Simulation summary

formula; symmetry; system; method; calculated E_gap [eV]
orthorhombic Y₂InN; Cmcm, no. 63; (001)-oriented surface, 12.0 Å thick film; HISS; 0.00
rhombohedral KCrSeTe; R3m, no. 160; (112̄0)-oriented surface, 5.9 Å thick film; r2SCAN+rVV10; 0.00
V3WRu2; -; (010) film, about 13 Å thick ({110} on the underlying cubic axes), with Co for the outermost Ru; HSEsol; 0.00
monoclinic V₇W₂Mo₂; C2/m, no. 12; (100)-oriented surface, 5.4 Å thick film; HSE03; 0.00